Task: estimate the r2SCAN+rVV10 with HSE06 band edges result for the zinc oxide (11-20)/calcium metaniobate (100) heterojunction.
Answer: valence band offset Ev(film) − Ev(substrate) 1.13 eV and conduction band offset Ec(film) − Ec(substrate) -1.63 eV